With r2SCAN meta-GGA, we obtain for TaTiC [C2/m, monoclinic] an absorption cross section per unit volume of a small sphere in water from 400 to 700 nm of 12 μm²/μm³ and an absorption cross section per unit volume of a small sphere in water from 700 to 1350 nm of 6.1 μm²/μm³.

With r2SCAN meta-GGA, we obtain for AlLa2Si2 [P4/mbm, tetragonal] a modulus of rigidity of 46.8 GPa, an elastic modulus of 114 GPa, a Poisson ratio of 0.22, a crystallographic density Dx of 5.05 g/cm^3, a bulk modulus of 63.1 GPa and a universal elastic anisotropy index of 1.6.